Computed values

At the transition-state theory on r²SCAN+rVV10 level, the reaction La-O + NH3 → La-NH2 + H-O of one molecule with one La-O bond in a-La2Si2O7 (for one 2.43 Å La–O linkage taken as typical, its attacked La having 8 bonds to O and its outgoing O having 1 to Si and 2 to La, at 108° and 157° to the linkage) (remark: not checked against measurements; a learned potential made the glass; other bonds change too; a higher saddle may lie on the way; no tunnelling or back reaction) shows a log10 of the pre-exponential factor in s⁻¹ at 25 °C, including the zero-point contribution of 15.1, a log10 of the pre-exponential factor in s⁻¹ at 400 °C, including the zero-point contribution of 13.9 and a log10 of the pre-exponential factor in s⁻¹ at 900 °C, including the zero-point contribution of 13.6.
According to r²SCAN-D4//ωB97X-D3(BJ), the gas-phase silylation Ni(dmap)2 + SiH2Cl2 → Ni(SiHCl2)(dmap) + Hdmap (Hdmap: 1-dimethylamino-2-propanol, dmap: 1-dimethylamino-2-propoxide) (remark: not checked against measurements; the saddle lies below the separated products; spin-contaminated; part of the path wasn't followed, so the barrier may be higher) has an enthalpy barrier at 298 K with respect to the free reactants on the singlet potential energy surface of 83.2 kJ/mol.
At the rev-vdW-DF2 level, the reaction CH3C(CH2)CH3* → CH3C(CH2)CH2* + H* on Al-terminated NiAl(100) (remark: this method missed its lab check) shows a forward barrier Ea,fwd, referenced to the adsorbed reactant of 1.05 eV and an apparent activation barrier, referenced to the gas-phase reactant of -0.55 eV.
According to harmonic transition-state theory on r²SCAN+rVV10//rev-vdW-DF2, MoCl4* → MoCl3* + Cl* on Mo(110) precovered with 10.7 NH/nm² (lateral cell area: 1.12 nm²) (remark: the same calculation in rev-vdW-DF2 missed its lab check on clean surfaces' barriers; may be too fast, as any rise to the separated fragments isn't counted) has a log₁₀ of the reaction probability per gas-surface collision at 300 °C, without blocking by the layer of 0.0.
At the PBEsol ΔSCF on r²SCAN geometries level, an O–Hf defect pair (O_i–Hf_Zr) in m-zirconium oxide (charge -2, atom: Hf with 7 O at 2.04 to 2.33 Å, part of the defect) (remark: such values missed their lab check, which had only other elements; the frozen core may make Hf's shifts 10 to 20% too large) shows a Hf 4f binding energy minus that of hafnium substituting for zirconium in charge state 0 of -0.35 eV.
At the LAK with a full core hole on r²SCAN geometries level, an O atom (neighbours In at 2.07 Å (which has 6 O), In at 2.08 Å (6 O), In at 2.11 Å (6 O)) in amorphous oxide of In and Ga in the atomic ratio 1:1 (quenched structure 7, no defects, broadening of 1 eV, energy axis shifted so the ZnO peak matches experiment) (remark: not checked against measurements; a learned potential made the glass) shows an absolute height of the 1st of 2 peaks in the oxygen K-edge absorption spectrum of 0.71 Mb and a σ_peak (O K-edge, 2nd of 2 peaks) of 0.88 Mb.
At the HSE06 level, Ta on the Ga site (Ta_Ga) in zinc-blende gallium monoarsenide (charge +1, spin 1/2, about D2d symmetry, nucleus: Ta with 4 As at 2.50 Å, part of the defect and with the most spin) (remark: transition-metal guests' couplings missed their lab check; the orbital term is left out, and may be large; the isotropic part lacks core polarization; in a test radical the isotropic part was over 25% off the all-electron value) shows a tantalum-181 axial hyperfine constant (A∥ − a)/2 of -51.1 MHz.
According to r²SCAN+rVV10, W substituting for Hf next to a S vacancy in free-standing monolayer 1T-HfS2 (remark: such values missed their lab check) has a (2+/+) level relative to the valence band maximum of 0.48 eV, a (2+/+) level's depth below the conduction band minimum of 1.15 eV, a charge-state transition energy E(+2/+1) on the absolute vacuum scale of -6.23 eV, a (+/0) level relative to the valence band maximum of 1.30 eV, a (+/0) level's depth below the conduction band minimum of 0.32 eV and a charge-state transition energy E(+1/0) on the absolute vacuum scale of -5.40 eV.
According to optB86b-vdW on r²SCAN geometries, Mo migration by the vacancy mechanism in AuAl2 (Fm-3m) (on Al's site, paired with a vacancy of Al, rich limits set by the pure elements or spontaneous vacancies, ignoring other compounds) (remark: the same calculation in r2SCAN missed its lab check; may not be converged with the cell's size; a moment differs between the k-meshes; diffusion in real samples may be far faster) has a diffusion activation energy at the equilibrium vacancy concentration under Au-rich conditions of 2.19 eV and a diffusion activation energy at the equilibrium vacancy concentration under Al-rich conditions of 2.85 eV.
At the r2SCAN level, a Zn atom (bonded to 4 O; 3.33 Å from the defect) at an O vacancy (charge 0; the missing O was bonded to 1 In and 2 Zn; nearest metals Zn at 1.2 Å, In at 1.8 Å, Zn at 2.5 Å, Zn at 3.3 Å and Zn at 3.3 Å) in a-InGaZnO (In:Ga:Zn = 2:1:3) (remark: not checked against measurements; a learned potential made the glass; with the core hole its sign may differ) shows an initial-state Zn 1s core-level binding energy shift relative to the Zn average in the defect-free film of 0.39 eV and an initial-state Zn 1s core-level shift (CLS) from the same atom's binding energy in the pristine structure of 0.08 eV.
According to r2SCAN, decohesion at a (111) layer of zinc atoms substituting for rhodium in metallic rhodium (Fm-3m, cubic) (1 Zn per 4 primitive in-plane unit cells (planar density 4.0 × 10¹⁴ cm⁻²), electrically neutral cell, fracture plane between layers 2.19 Å apart, Zn inside the crystal before fracture) (remark: r2SCAN probably overstates the clean faces' magnetism) has a Bader charge on Zn of 0.57 e, a shortest zinc-rhodium distance of 2.689 Å and an out-of-plane expansion at the sheet of 0.02 Å.
At the LAK on r²SCAN geometries level, an O atom (bonded to 3 Ga; 2.22 Å from the defect) at an O vacancy with one H 2.6 Å away (charge -1; as H on metal; the missing O was bonded to 3 Ga; the metals nearest to the vacant site are Ga at 1.4 Å, Ga at 1.6 Å, Ga at 2.2 Å, Ga at 3.4 Å and Zn at 3.4 Å) in amorphous Ga-Zn oxide (Ga:Zn = 2:1) (remark: such values missed their lab check; a learned potential made the glass; metals trap two of the electrons) shows a ¹⁷O C_Q of 5.78 MHz.
At the BEEF-vdW on rev-vdW-DF2 geometries level, an ordered monolayer of the alcohol C12H26O (R-OH → RO* + ½ H2, R = dodecyl) on bare Ag(111) (4.63 molecules per nm², 1 per cell) (remark: not checked against measurements) shows an energy change per molecule on reaction of the gas with the uncoated surface (negative if energy is released) of -0.27 eV and a work function Φ of the uncoated substrate of 4.65 eV.
According to LDA, vacancy-compensated Tb-doped ZrO2 (monoclinic, P21/c) with 18.8% Tb on cation sites and 4.69% vacancies on O sites (fully relaxed, single Zr26Tb6O61 SQS) has an average low-frequency dielectric constant at constant strain of 18.6, a lowest principal clamped static permittivity ε^S of 16.5, a middle eigenvalue of the static dielectric tensor at fixed strain of 19.1 and an ε_max^S (static, largest principal value) of 20.3.
At the r²SCAN+rVV10 level, SiHMe3 adsorbed on bare wurtzite ZnO(10-10) (molecular adsorption, coverage 0.75 nm⁻²) (remark: not checked against measurements; at best metastable, as a reacted form is lower in r2SCAN+rVV10) shows an adsorption energy (negative if bound) of -0.95 eV.
According to r²SCAN+rVV10, an antiparallel bilayer of CdI2-structured PbCl2 translating from AbC AcB to AbC BaC stacking (registry given bottom first, anions in caps) (remark: not checked against measurements) has a change in the electrostatic potential jump, upper minus lower vacuum of 199.7 mV, a switchable out-of-plane polarization P_2D (half the absolute change in dipole per area) of 0.884 pC/m, a layer-layer binding energy of 10.67 meV/Å², a sliding activation barrier Ea of 28.38 meV per unit cell, an area-normalized sliding barrier of 1.771 meV/Å² and a peak interlayer shear stress τ_max of 374 MPa.